GW (G0W0 from PBE) run on Ba2AlTaO6 (P4/mmm) finished: calculated lowest direct bandgap = 2.892 eV
PBE+U run on tetragonal HfZr2TiO8 (#111), at 7.5 GPa finished: volume = 10.7 Å3/atom
DFT (PBEsol) run on tetragonal GeSb2S4 (#119) (remark: doubtful: it includes the strain energy of another functional's geometry) finished: enthalpy of formation = -0.20 eV/atom
r²SCAN+D3(BJ) run on trigonal PbSiP2 (#156) finished: conduction-band effective mass = 0.32 mₑ
MACE-MPA-0 (machine-learned potential) run on RuCo11 (Pmm2), -1% biaxial strain in the (001) plane finished: strain energy = 2.745 meV per atom, average in-plane stress (tensile positive) = -4.040 GPa
SevenNet-l3i5 (machine-learned potential) run on W3Ge2Si4 (Fmm2), -1.2% uniaxial strain along [010] finished: strain energy = 2.015 meV per atom, σ (uniaxial, tension positive) = -3.786 GPa
DFT (PBE) run on rhombohedral Y5Al2N7 (#166) finished: calculated lowest direct bandgap = 0.763 eV
DFT (PBEsol) run on ScPb2PS6 (Fm-3m) finished: ρ_calc = 5.535 g cm⁻³, mean nearest-neighbour distance = 2.462 Å, a-axis length = 9.357 Å, avg. NN distance at the P site (6 neighbors) = 2.220 Å